Simulation summary

Calculations on one CO2 molecule in non-crystalline As2Se3 (at one supercell's bottleneck, with a closest C–As contact of 2.92 Å and its centre 2.23 Å from the nearest atom of the empty host) with r²SCAN on r²SCAN+rVV10 geometries (remark: not checked against measurements; a learned potential made the glass; a lower path may be missing) yield an energy barrier for permeation from the gas phase to the highest saddle point on the most favourable path through the glass of 1.29 eV and an overall diffusion barrier along the optimal minimum-energy path (MEP) through the glass, referenced to the lowest-energy site of 1.15 eV.

With TASK, we obtain for O_i near the SiO2/Si3N4 interface (z = 1.4 Å into a-Si3N4 (z = 0 at interface 2), nearest bonded atoms 2 Si at q = +2 and 2 Si at q = -2) (remark: one site in one model; one charge is only metastable; the glass itself may hold the carrier; includes a wider rearrangement of the stack; the defect moves or rebonds away from this site; not converged with the cell's size; its depth differs with its charge; the same calculation in HSE06 missed its lab check) a (+2/+1) charge transition level above the VBM of amorphous Si3N4 of -0.23 eV.

With CCSD(T)//ωB97X-D3(BJ), we obtain for the ligand-exchange pathway from RhCl3 + GeH4 to RhHCl2 + GeH3Cl in the gas phase (remark: not checked against measurements; a ground state's spin is unsure; its basis overbinds saddles with such heavy atoms, so the barrier is probably too low) a TS enthalpy relative to isolated reactants (triplet surface, T = 298 K) of -48.9 kJ mol⁻¹.

With a mean-field microkinetic model on r²SCAN+rVV10//rev-vdW-DF2 (worse than guessing on published processes), we obtain for thermal (non-plasma) ALD of Co onto Co(0001) with sequential Co(iPr-amd)2 and H2O2 exposures, Co(iPr-amd)2 first (doses: 10 Pa for 2 s then 100 Pa for 10 s, with 5 s purges, iPr-amd: N,N'-diisopropylacetamidinate) (remark: this model missed its lab check; the precursor already loosens a ligand as it lands; the model has no sink for the precursor's carbon, so any that stays limits growth; no sign that the precursor is stable; the precursor may be bound too weakly, as this method favours another spin; saturation is unsure, as dense layers rebuild the surface) an upper edge of the ALD window within the scanned range of 50 to 400 °C of 400 °C.

Calculations on HfO2:Sc (Pca2₁, 6.25% cation-site substitution, 1.56% of O sites vacant for charge balance) ((111) epitaxial film, biaxial strain of -1%, alloy modelled by one Hf30Sc2O63 SQS, spatially uniform switching via a tetragonal structure) with LDA (remark: not checked against measurements) yield an energy barrier for polarization reversal of 57.2 meV per formula unit, a ΔE between final and initial polarization states, E_final − E_initial, with dopants kept on their original sites of 4.0 meV per formula unit and a P_s along c (ΔP/2) of 54.6 μC cm⁻².

With LAK on r²SCAN geometries, we obtain for an In atom (bonded to 6 O at 2.08 to 2.33 Å) in amorphous In-Zn oxide (In:Zn = 5:1) (defect-free, quenched sample 6) (remark: such values missed their lab check, which had only other elements; a learned potential made the glass) a ¹¹⁵In C_Q of -183 MHz.

Calculations on the band of the O-H stretch of OH bonded to Si (one mode per cell) at the reacting site before the step O-Ru(C5H5)(CO)2* + H2O → O-Ru(OH)(CO)2* + CpH (earlier: RuCpEt(CO)2 binds at O-H and loses Et as C2H6) on α-cristobalite SiO2(101) with 4.9 single silanols per nm² (1.6 nm² cell) with rev-vdW-DF2 yield a mean bond length ⟨r⟩ of the stretching bonds of 0.974 Å.

With rev-vdW-DF2 with HSE06 band edges, we obtain for substitutional In on the Al site in rhombohedral lanthanum aluminium oxide [#167] (chemical potentials referenced to the elemental phases) (remark: not checked against measurements) a defect formation energy with E_F halfway between the VBM and CBM of 5.78 eV and an equilibrium charge state for a mid-gap Fermi level of 0.00 e.

With LAK on r²SCAN geometries, we obtain for an O atom (bonded to 1 In and 2 Ga; 3.17 Å from the defect) at an O vacancy holding two H (charge +2; as one H on metal and a hydroxyl; the missing O was bonded to 1 In and 2 Zn; nearest metals Zn at 1.9 Å, Zn at 2.0 Å, In at 2.1 Å, In at 3.3 Å and Ga at 3.4 Å) in amorphous phase of In-Ga-Zn-O with 3:1:2 cation stoichiometry (remark: such values missed their lab check; a learned potential made the glass) a nuclear quadrupole coupling constant C_Q of ¹⁷O of 4.81 MHz.

Calculations on Pd/GaAs(110) (single adatom, bare surface) with PBEsol (remark: the same calculation in r2SCAN+rVV10 missed its lab check on metal adatoms; it lies within the top layers, so is no ordinary adatom) yield an atomic adsorption energy with respect to the isolated atom (negative means binding) of -4.160 eV.

With PBEsol, we obtain for wurtzite AlN with In on 16.7% of the cation sites and La on 16.7% of the cation sites (stress-free, one quasi-random Al32In8La8N48 cell, single domain) (remark: not checked against measurements) an elastic constant C11 of 240 GPa, an elastic constant C12 of 118 GPa, an elastic constant C13 of 97 GPa, an elastic constant C33 of 266 GPa and an elastic constant C44 of 64 GPa.

With r²SCAN+rVV10, we obtain for the C monomer on monolayer MoSe2 (remark: the adatom is metastable, as it's lower once it enters or rearranges the surface) a shortest distance to an Mo atom at the most stable adsorption site of 2.07 Å, a vertical distance above the outermost atom of the clean surface, at the minimum-energy site of -1.66 Å, a Bader partial charge at the energetically preferred site of -0.75 e and an adatom spin moment magnitude (Hirshfeld) at the preferred adsorption site of 0.00 μ_B.

With optB88-vdW//rev-vdW-DF2, we obtain for cleavage of chlorine from surface-bound SiBrCl2, with SiBrCl and Cl both staying adsorbed, on Mo5Si3(110) terminated by silicon (remark: the same calculation in rev-vdW-DF2 missed its lab check) a reaction barrier measured from the adsorbed reactant of 0.32 eV.

Calculations on the reaction AlCl3(g) + H* → AlCl2* + HCl(g) (exchange with a surface group; the molecule's Cl atom bonds to the surface group's H atom, and the rest of the molecule stays on the surface) at a surface N atom on H-covered AlN(000-1) surface (3/4-monolayer H on the top-layer atoms, 1.00 nm² in-plane cell) with r²SCAN+rVV10 yield a zero-point energy correction to the reaction energy (separated reactants to separated products) of -0.12 eV.

Calculations on the ligand transfer F* + SiCl(CH3)3 → Cl* + SiF(CH3)3, which hands Cl to a top Sc atom (originally bonded to 5 F) on fivefold site on the (100) surface of ScF3 (1.62 nm² supercell) with r²SCAN+rVV10 (remark: not checked against measurements) yield an energy of the lowest-energy bound state located relative to the separated reactants of -1.71 eV and a ΔE_reaction, most strongly bound state found to noninteracting products of 1.36 eV.

Calculations on Ru interstitial at the 90° Shockley partial dislocation in elemental silicon (Si) [#227] (Burgers vector 1/6⟨112⟩, line along ⟨110⟩, glide plane (111), core structure: glide set, with the single-period reconstruction, one defect per 15.4 Å of line) with HSE06 on r²SCAN geometries (remark: the same calculation in r2SCAN missed its lab check) yield a segregation energy to the dislocation for charge state 0, sign chosen so that positive means attraction of 1.14 eV.

Calculations on an extra P atom in amorphous Ni60Nb40 (relaxed from the largest voids, mean over sites) with RPBE on r²SCAN geometries (remark: not checked against measurements; a learned potential made the glass) yield a solution energy with bulk phosphorus as the reference state of -1.54 eV and a dissolution energy at the saddle point of the lowest-barrier hop, relative to bulk P of -0.56 eV.

Calculations on the reaction Ir(Cp)* + O* → Ir(cyclo[CCHCHCHCH])* + OH* on Ir(100) with optB88-vdW//rev-vdW-DF2 (remark: this method puts whole depositions too far uphill; an adsorbate's ring lies on the surface, and has nearly left its metal) yield a reaction energy for separately adsorbed reactants and products of 0.27 eV.

With binary-encounter-Bethe (BEB) theory on G0W0 levels//ωB97X-D3(BJ), we obtain for gaseous Hf(NCO)4 (name: tetrakis(isocyanato)hafnium) (remark: not checked against measurements) a total electron impact ionisation cross-section at 100 eV of 21.6 Å², a total electron impact ionisation cross-section at 200 eV of 18.4 Å², a total electron impact ionisation cross-section at 500 eV of 11.4 Å² and a total electron impact ionisation cross-section at 1000 eV of 7.07 Å².

Calculations on a complex of substitutional Mg on the In site and P on the In site in indium monophosphide (InP) (most stable geometry for each charge state) with HSE06 yield a lowest principal value of the force dipole tensor at defect charge q = 0 (positive when it dilates the crystal) of -9.5 eV, a median of the three elastic dipole tensor eigenvalues for the defect with charge 0 (positive when the crystal tends to expand) of -8.2 eV and a P_1 in the 0 charge state (elastic dipole principal values ordered P_1 ≥ P_2 ≥ P_3, positive for dilatation of the crystal) of -0.5 eV.

With LAK on r²SCAN geometries, we obtain for an O atom (bonded to 3 Ga; 3.14 Å from the defect) at an O vacancy holding one H (charge -1; as H on metal; the missing O was bonded to 1 In and 2 Ga; nearest metals Ga at 1.7 Å, In at 1.9 Å, Ga at 2.1 Å, Ga at 3.1 Å and Ga at 3.6 Å) in amorphous In-Ga oxide (In:Ga = 1:5) (remark: such values missed their lab check; a learned potential made the glass; metals trap two of the electrons, and in HSE06 such forms are almost never as stable as charge +1) a nuclear quadrupole coupling constant C_Q of ¹⁷O of 5.09 MHz.

Calculations on molybdenum-doped Ga2O3 in the α (R-3c) phase (Mo on 6.25% of Ga sites, 2.6×10²¹ Mo atoms per cm³) (periodic neutral impurities, r2SCAN lattice of the undoped host, spin-orbit coupling neglected) with LAK on r²SCAN geometries (remark: not checked against measurements) yield a dopant-induced VB edge shift (host-core reference) of -0.078 eV, an unfolded spectral weight of the valence band maximum of 94 %, a VBM weight on Mo of 0.3 %, a minority-minus-majority spin splitting of the valence band maximum (VBM) of 0.026 eV, a CBM shift upon doping, with host-core alignment of 0.213 eV and a CBM spectral weight of 94 %.

With r2SCAN, we obtain for AlAs [F-43m] (under a constant hydrostatic pressure of 4 GPa, in shear on (111) along [11-2], other stresses relaxed, stress and strain counted from the hydrostatic state) a length of the most stretched Al–As bond at 17.5% shear strain of 2.435 Å, a length of the most stretched Al–As bond at 21% shear strain of 2.442 Å, a length of the most stretched Al–As bond at 24.5% shear strain of 2.448 Å, a length of the most stretched Al–As bond at 28% shear strain of 2.456 Å, a length of the most stretched Al–As bond at 31.5% shear strain of 2.464 Å and a length of the most stretched Al–As bond at 35% shear strain of 2.471 Å.

With HSE06 on r²SCAN geometries, we obtain for an O atom (bonded to 3 In and 1 Ga; to 2 In and 1 Zn without the defect; 3.96 Å from the defect) at an O vacancy (charge +2; the missing O was bonded to 1 In and 2 Ga; nearest metals In at 1.9 Å, Ga at 2.2 Å, Ga at 2.7 Å, Ga at 3.4 Å and Ga at 3.5 Å) in amorphous phase of In-Ga-Zn-O with 3:2:1 cation stoichiometry (remark: such values missed their lab check; a learned potential made the glass; includes a lasting rearrangement of the glass; the sign means little, as η is near 1) a nuclear quadrupole coupling constant C_Q of ¹⁷O of 2.22 MHz.